DFT (r2SCAN) gives vacancy-mediated Zr diffusion in titanium silicon carbide [P63/mmc] (substitutional on the Si site, paired with V_Si) (remark: not checked against measurements) a solute–vacancy binding energy (positive = attractive) of -0.07 eV.
DFT (r2SCAN) predicts that Rh migration by the vacancy mechanism in RuAl [Pm-3m] (on Ru's site, paired with a vacancy of Ru) (remark: not checked against measurements) has a solute–vacancy binding energy (positive = attractive) of 0.06 eV.
RPBE on r2SCAN geometries gives vacancy-mediated Os diffusion in zirconium carbide [Fm-3m] (substitutional on the C site, paired with V_C) (remark: not checked against measurements) a solute–vacancy binding energy (positive = attractive) of 0.63 eV.
optB86b-vdW on r2SCAN geometries gives vacancy-mediated Cr diffusion in niobium disilicide [P6222] (substitutional on the Nb site, paired with V_Nb) (remark: not checked against measurements) a solute–vacancy binding energy (positive = attractive) of 0.27 eV.
optB86b-vdW on r2SCAN geometries predicts that Rh migration by the vacancy mechanism in TiSi2 [Cmcm] (on Si's site, paired with a vacancy of Si, axes a < c < b) (remark: not checked against measurements) has a solute–vacancy binding energy (positive = attractive) of -0.18 eV.
DFT (r2SCAN) predicts that vacancy-mediated Ni diffusion in ruthenium monosilicide [Pm-3m] (substitutional on the Si site, paired with V_Si) (remark: not checked against measurements; may not be converged with the cell's size) has a solute–vacancy binding energy (positive = attractive) of -0.22 eV.
DFT (r2SCAN) gives Ir migration by the vacancy mechanism in TiAlN2 [I41/amd] (an ordered alloy, on N's site, paired with a vacancy of N) (remark: not checked against measurements) a solute–vacancy binding energy (positive = attractive) of 1.39 eV.
optB86b-vdW on r2SCAN geometries gives Nb migration by the vacancy mechanism in TaSi2 [P6222] (on Ta's site, paired with a vacancy of Ta) (remark: not checked against measurements) a solute–vacancy binding energy (positive = attractive) of 0.00 eV.
DFT (r2SCAN) gives vacancy-mediated Ga diffusion in Ru2Al3 [I4/mmm] (substitutional on the Ru site, paired with V_Ru) (remark: not checked against measurements) a solute–vacancy binding energy (positive = attractive) of 0.46 eV.
DFT (r2SCAN) predicts that Ir migration by the vacancy mechanism in Mo2C [Pbcn] (on Mo's site, paired with a vacancy of Mo, axes a < c < b) (remark: not checked against measurements) has a solute–vacancy binding energy (positive = attractive) of 0.49 eV.
RPBE on r2SCAN geometries gives vacancy-mediated Na diffusion in hafnium carbide [Fm-3m] (substitutional on the Hf site, paired with V_Hf) (remark: not checked against measurements) a solute–vacancy binding energy (positive = attractive) of 2.56 eV.
PBEsol on r2SCAN geometries predicts that Ru migration by the vacancy mechanism in IrAl [Pm-3m] (on Ir's site, paired with a vacancy of Ir) (remark: not checked against measurements) has a solute–vacancy binding energy (positive = attractive) of -0.07 eV.